DFT results

crystal	symmetry	case	functional	remark	spin density integrated over the atom's Voronoi cell [electrons]	site-projected net spin of s character (PAW sphere) [electrons]	l = 1 component of the spin population in the atom's PAW sphere [electrons]
diamond cubic Si	Fd-3m	interstitial vanadium (V, which isn't a vacancy), charge 0, spin 5/2, about Td symmetry, nucleus: Si with 4 Si at 2.35 to 2.36 Å, 5.95 Å from the atom with the most spin, mean of 12 alike	hybrid DFT (HSE06)	the ground state is unsure	0.013	0.002	0.002